interstitial H in amorphous In-Ga-Zn oxide (In:Ga:Zn = 5:1:6), 162-atom sample no. 2, Fermi level at the conduction band minimum, against ½H2 | HISS (remark: a learned potential made the glass; not checked against measurements) | formation energy at the most stable site (charge +1): -1.00 eV
polar orthorhombic (Pca21) Hf0.5Zr0.5O2 with Ti on 12.5% of the cation sites, (111) film at -2% biaxial strain, one quasi-random Hf14Zr14Ti4O64 cell, uniform polarization reversal through the tetragonal structure | HSE06 on r2SCAN+rVV10 geometries (remark: not checked against measurements; the tetragonal structure is distorted) | switching barrier: 27.1 meV per formula unit